DFT results

With hybrid DFT (HSE06), we obtain for C on O's site next to Sr on Hf's site in monoclinic HfO2 (P21/c) (charge -1, spin 1/2, on the O site with 3 Hf at a mean 2.08 Å, about C1 symmetry, nucleus: Hf with 7 O at 2.05 to 2.21 Å, 3.04 Å from the atom with the most spin) (remark: the isotropic part lacks core polarization) an isotropic ¹⁷⁷Hf hyperfine coupling a of 8.37 MHz and an axial ¹⁷⁷Hf hyperfine coupling b (A∥ = a + 2b) of 0.87 MHz.
Calculations on an Al-for-Hf substitution adjacent to a N-for-O substitution (Al_Hf–N_O) in hafnium zirconate (Pc, #7) (polar orthorhombic phase, Hf and Zr in alternate (001) planes, charge -1, spin 1/2, on the O site with 2 Hf and 1 Zr at a mean 2.11 Å, about C1 symmetry, nucleus: Hf with 6 O at 2.02 to 2.32 Å and 1 N at 2.23 Å, 2.23 Å from the atom with the most spin) with PBEsol on HSE06 geometries (remark: this charge is never the stable one; the isotropic part lacks core polarization) yield an isotropic ¹⁷⁷Hf hyperfine coupling a of -16.7 MHz and an axial ¹⁷⁷Hf hyperfine coupling b (A∥ = a + 2b) of -0.57 MHz.